First-principles data

[PBEsol] Pt2GeSi (P21/m), +1% biaxial strain in the (001) plane, other dimensions held: mean density of states in a window of roughly ±0.2 eV centred on EF = 0.256 states/eV per atom, E(ε) − E(0) = 3.168 meV per atom, avg. in-plane stress (+ = tension) = 3.822 GPa